| compound | case | method | remark | result |
|---|---|---|---|---|
| one H atom captured in an O vacancy in a-InGaZnO_x (In:Ga:Zn = 1:1:4) | Fermi level at the conduction band minimum, against ½O2 and ½H2 | DD-PBE0 | a learned potential made the glass; not checked against measurements; some of its traps are shallow in r2SCAN, and may ionise in a larger cell | site-to-site standard deviation of the formation energy in charge state -1 0.47 eV |
| amorphous indium zinc oxide (1:2 In:Zn) with one O replaced by F | Fermi level at the conduction band minimum, against ½F2 and ½O2 | HISS | a learned potential made the glass; not checked against measurements; the sites that gave a value needn't be typical; some sites trap no further electrons; some of its traps are shallow in r2SCAN, and may ionise in a larger cell | site-to-site standard deviation of the formation energy in charge state -1 0.69 eV |
| one H atom captured in an O vacancy in a-InGaZnO_x (In:Ga:Zn = 5:1:3) | Fermi level at the conduction band minimum, against ½O2 and ½H2 | HSE06 (relaxed in HSE06) | a learned potential made the glass; not checked against measurements | site-to-site standard deviation of the formation energy in charge state +1 0.38 eV |
| a-InGaZnO (In:Ga:Zn = 5:1:6) with one O atom replaced by F | Fermi level at the conduction band minimum, against ½F2 and ½O2 | r²SCAN | a learned potential made the glass; not checked against measurements; some sites trap no further electrons; some of its traps are shallow in r2SCAN, and may ionise in a larger cell | site-to-site standard deviation of the formation energy in charge state -1 0.61 eV |
| interstitial oxygen in amorphous InGaZnO₄ quenched at 3 K/ps | Fermi level at the conduction band minimum, against ½O2 | HSE06 (relaxed in HSE06) | a learned potential made the glass; not checked against measurements, and a related check on crystals missed | site-to-site standard deviation of the formation energy in charge state 0 0.21 eV; site-to-site standard deviation of the formation energy in charge state -1 0.17 eV; site-to-site standard deviation of the formation energy in charge state -2 0.28 eV |
| O-vacancy defect in an a-In-Ga-O film composition of In:Ga = 1:5 (atomic) | Fermi level at the conduction band minimum, against ½O2 | HSE06 (relaxed in HSE06) | a learned potential made the glass; not checked against measurements | site-to-site standard deviation of the formation energy in charge state +2 0.79 eV; site-to-site standard deviation of the formation energy in charge state 0 0.34 eV |
| interstitial H in amorphous Ga2O3 | Fermi level at the conduction band minimum, against ½H2 | r²SCAN | a learned potential made the glass; not checked against measurements | site-to-site standard deviation of the formation energy in charge state +1 0.18 eV; site-to-site standard deviation of the formation energy in charge state -1 0.35 eV; SD over sites of the formation energy E_f in the -1 charge state (non-hydride configurations excluded at -1) 0.36 eV |
| amorphous indium zinc oxide (1:3 In:Zn) with one O replaced by N | Fermi level at the conduction band minimum, against ½N2 and ½O2 | DD-PBE0 | a learned potential made the glass; not checked against measurements, and a related check on crystals missed; a single hole may be bound too weakly | site-to-site standard deviation of the formation energy in charge state 0 0.18 eV |